| crystal | space group | case | functional | remark | result |
|---|---|---|---|---|---|
| hafnon (HfSiO₄) | - | defect pair of antisite Si on the Hf sublattice and F incorporated on the O sublattice, charge 0, spin 1/2, about C1 symmetry, nucleus: Hf with 8 O at 2.05 to 2.30 Å, 3.17 Å from the atom with the most spin | DD-PBE0 on HSE06 geometries | the isotropic part lacks core polarization | isotropic hyperfine coupling constant of ¹⁷⁷Hf 1.93 MHz; ¹⁷⁷Hf dipolar HFC A_dip (A∥ = A_iso + 2A_dip) 0.17 MHz |
| ZrSiO₄ | I4₁/amd | defect pair of H at an interstitial site and Y incorporated on the Zr sublattice, charge 0, C1 symmetry, local vibrational mode: the highest of 4, mainly a stretch of O-H | r²SCAN | the structure may be metastable in r2SCAN; rough, as the stretch pulls hard on its neighbours | harmonic frequency shift on replacing the defect's hydrogen with deuterium -875.7 cm⁻¹; harmonic frequency ratio r = ω(H)/ω(D) for deuterium substitution of the defect's hydrogen 1.373; change in harmonic vibrational frequency on ¹⁸O labelling of one ¹⁶O lying 0.99 Å from the H of the defect -10.5 cm⁻¹ |
| AlSb | F-43m | Pt on Al's site, with the pure elements as reservoirs | HSE | a hybrid suits this metal reservoir poorly; not checked against measurements | E_form (EF at midgap) 1.39 eV; stable charge state q at midgap EF -1 e; formation energy at the VBM for charge state +1 1.33 eV; formation energy at the VBM for charge state 0 1.60 eV; formation energy at the VBM for charge state -1 2.27 eV; formation energy at the VBM for charge state -2 3.49 eV |
| O interstitial near the amorphous Al₂O₃/amorphous InGa₃Zn₂O₈ interface | - | 1.9 Å into the amorphous InGa3Zn2O8 from interface 1, bonded to 2 Ga + 1 Zn at charge +1, bonded to 1 Ga + 1 In + 1 Zn at charge -2 | TASK | one site in one model; a metastable level in HSE06; the glass itself may hold the carrier; includes a wider rearrangement of the stack; the defect moves or rebonds away from this site; not converged with the cell's size; its depth differs with its charge; the same calculation in HSE06 missed its lab check | (-1/-2) charge transition level above the a-InGa₃Zn₂O₈ VBM 0.02 eV |
| the reaction Al(N(CH3)2)2(Me-amd)* → Al(N(CH3)2)2* + Me-amd* on Al/Cu-terminated θ-CuAl2(101) | - | Me-amd: N,N'-dimethylacetamidinate | rev-vdW-DF2 | the surface itself rearranges | Al–N distance in the transition state, breaking bond 2.57 Å; imaginary frequency of the transition state (magnitude, rigid slab) 106 cm⁻¹; net adsorbate charge at the transition state from Bader analysis -0.58 e; ZPVE correction to the forward barrier height -0.08 eV |
| HF-induced Si–H bond breaking in the silicon model cluster SiH(SiH₃)(OH)–H in water | - | explicit solvation by 3 further H2O, 1 mol dm⁻³ etchant, by an associative mechanism | r2SCAN-D4/SMD//B3LYP-D4 | this method missed its lab check; in ωB97M-V/SMD it lies below a neighboring minimum, so is no barrier from that side | relative Gibbs free energy of TS1 (Si-F bond forming and 2 H transfers, 25 °C, separated reactants set to zero) 47.6 kJ/mol |
| amorphous In-Ga-Zn oxide (In:Ga:Zn = 1:4:1) | - | O atom (neighbours Ga at 1.79 Å (which has 4 O), Ga at 1.88 Å (5 O), Ga at 2.21 Å (5 O); 3.57 Å from the defect) at an O vacancy (charge +2; the missing O was bonded to 1 In, 2 Ga and 1 Zn; nearest metals In at 2.4 Å, Ga at 2.5 Å, Zn at 2.7 Å, Ga at 2.8 Å and Zn at 3.2 Å) | HSE06 ΔSCF on r2SCAN geometries | not checked against measurements; a learned potential made the glass; includes a lasting rearrangement of the glass; without the cell's charged background, about 0.2 eV higher per unit of positive charge | O 1s core-level binding energy shift relative to the O average in the defect-free film -0.42 eV |
| Si(100)-(2×1), with one F on each dimer atom | - | etch step (*Si)2(*SiF)Si• + SF4(g) → (*Si)2(*SiF)SiF + SF3(g) (the dangling bond taking F from SF4), 1.18 nm² cell | HSE06-D3(BJ)//r2SCAN+rVV10 | not checked against measurements; a structure isn't fully relaxed | energy of the separated products relative to the separated reactants -1.54 eV; E_des of the gaseous product 0.15 eV |
| Ir(111), with a quarter layer of O in fcc hollows (2×2) | - | band of the wag of CH2 bonded to two C (2 modes per cell) at the reacting site after the step Ru(EtCp)2 → C14H17Ru* + H* (Ru(EtCp)2 dissociates at a C-H bond of an ethyl's CH3), 1.0 nm² per periodic cell | GGA-PBEsol | not checked against measurements; the product may have lower forms | out-of-plane IR intensity per cell 0.1 km/mol |
| corundum (Al₂O₃) | - | defect pair of Si incorporated on the Al sublattice and Cl incorporated on the O sublattice, defect charge +1, electron spin 1/2, point symmetry ~C1 | PBEsol on HSE06 geometries | this charge is never the stable one | integrated spin density summed over all Al sites 0.06 electrons; integrated spin density summed over all Cl sites 0.11 electrons; integrated spin density summed over all O sites 0.36 electrons; integrated spin density summed over all Si sites 0.48 electrons |
| wurtzite AlN | - | defect pair of S incorporated on the N sublattice and Li incorporated on the Al sublattice, charge 0, spin 1/2, about Cs symmetry, nucleus: S with 1 Li at 2.17 Å and 3 Al at 2.19 to 2.26 Å, part of the defect, 3.12 Å from the atom with the most spin | r2SCAN on HSE06 geometries | the isotropic part lacks core polarization | ³³S hfcc a_iso 11.8 MHz; ³³S axial hyperfine coupling constant b (where A∥ = a + 2b) 4.78 MHz |
| amorphous In-Zn-O with In:Zn = 1:3 | - | O atom (bonded to 1 In and 3 Zn at 1.94 to 2.11 Å), pristine, quenched model 6 | HSE06 on r2SCAN geometries | such values missed their lab check; a learned potential made the glass | nuclear quadrupole coupling constant C_Q of ¹⁷O 2.12 MHz |
| β-ZrF4(-111) | - | reaction Zr(OCH3)3* + F* + CH3OH(g) → Zr(OCH3)4* + HF(g) at a top Zr atom (originally bonded to 6 F), 1.80 nm² cell | RPBE//r2SCAN+rVV10 | not checked against measurements; a state may be metastable | reaction energy of the ligand's uptake 0.91 eV |
| zincblende BP | - | Ir incorporated on the B sublattice | HSE | - | minimum Ir–P interatomic distance in charge state +1 2.19 Å; Δr(Ir) from the lattice site, q = +1 0.09 Å; minimum Ir–P interatomic distance in charge state 0 2.16 Å; Δr(Ir) from the lattice site, q = 0 0.28 Å; minimum Ir–P interatomic distance in charge state -1 2.17 Å; Δr(Ir) from the lattice site, q = -1 0.28 Å |
| HfSi2 | Cmcm | free-standing 0.73 nm thick (001) film, 4 atomic layers | RPBE on rescaled r2SCAN geometries | not checked against measurements | formation energy per atom relative to the parent bulk crystal at 0 K 0.380 eV atom⁻¹; energy relative to bulk, normalised to the nominal surface area (T = 0 K) 1.34 J m-2 |
| gaseous LaH(iPr)2⁺ | - | doublet, cation of: hydridodiisopropyllanthanum | ωB97X-D3(BJ) | - | ZPE correction 5.106 eV |